Computed values

MS2 predicts that a two-dimensional structure of SnO has an E$_{vac}$ − E$_{VBM}$ of 5.8 eV.

DFT-PBE gives a sheet of AlBr3 an E$_{vac}$ − E$_{VBM}$ of 7.0 eV.

DFT-PBE predicts that a sheet of W2SSe3 (remark: doubtful) has an E$_{vac}$ − E$_{VBM}$ of 5.0 eV.

HSE06@PBE predicts that a two-dimensional structure of ordered MoS$_{1.5}$Se$_{0.5}$ (+1% equibiaxial in-plane strain) (remark: doubtful) has an E$_{vac}$ − E$_{VBM}$ of 6.1 eV.

DFT-PBE gives a two-dimensional structure of Bi$_{2}$InSbTe$_{6}$ (+1% equibiaxial in-plane strain) (remark: doubtful) an E$_{vac}$ − E$_{VBM}$ of 5.2 eV.

DFT-PBE predicts that a sheet of CrPO4 has an E$_{vac}$ − E$_{VBM}$ of 7.1 eV.

PBE+D3(BJ) predicts that a two-dimensional structure of ordered In$_{0.5}$Ga$_{0.5}$S (uniaxially strained in-plane by +3%, normal to a shortest lattice vector) (remark: doubtful) has an E$_{vac}$ − E$_{VBM}$ of 6.1 eV.

DFT-HSE06 predicts that a two-dimensional structure of GeCrTe$_{3}$ has an E$_{vac}$ − E$_{VBM}$ of 5.2 eV.